Computed values

LAK on r2SCAN geometries predicts that a Ga atom (bonded to 4 O; 3.51 Å from the defect) at an O vacancy (charge 0; the missing O was bonded to 1 In, 1 Ga and 2 Zn; nearest metals Ga at 1.6 Å, Zn at 1.8 Å, In at 2.2 Å, Zn at 2.6 Å and Ga at 3.5 Å) in a-InGaZnO4 at a low density of 5.53 g/cm³ (remark: such values missed their lab check; a learned potential made the glass) has a ⁷¹Ga QCC (C_Q) of -7.5 MHz.